Within vdW-DF-C09, Ca3YAl8 (P3m1) (remark: doubtful: it includes the strain energy of another functional's geometry) is found to have a formation enthalpy of -0.42 eV atom⁻¹. Within r²SCAN+D3(BJ), RbTaOI3Br (P1) is found to have a formation enthalpy of -1.67 eV atom⁻¹. Within PET-MAD-S 1.6+D3(BJ) (machine-learned potential), BaAg2SiS4 (I222) is found to have a formation enthalpy of -1.15 eV atom⁻¹. Within PBEsol, Mg4ZnHgO6 (C2/m) is found to have a formation enthalpy of -2.04 eV atom⁻¹. Within PET-OMAD-S (machine-learned potential), CaYSn2 (Amm2) is found to have a formation enthalpy of -0.75 eV atom⁻¹. KNa2H3F6 (C2/m) was studied in r²SCAN+D4, where its formation enthalpy equals -2.40 eV atom⁻¹. FrRbK2OBr2 (I4mm) was studied in PBEsol, where its formation enthalpy equals -1.52 eV atom⁻¹. MgZnHg2S4 (I-42m) was studied in PBEsol, where its formation enthalpy equals -0.65 eV atom⁻¹. LiAgAl2Se4 (I-4) was studied in LDA, where its formation enthalpy equals -0.83 eV atom⁻¹. Within rVV10, PtNb2S4Se2 (C2/m) is found to have a formation enthalpy of -0.86 eV atom⁻¹. Sr2ZnSi3 (Cm) was studied in mBEEF (remark: doubtful: it includes the strain energy of another functional's geometry), where its formation enthalpy equals -0.24 eV atom⁻¹. Pb3Ge3Si2 (Pmm2) was studied in r2SCAN, where its formation enthalpy equals 0.27 eV atom⁻¹.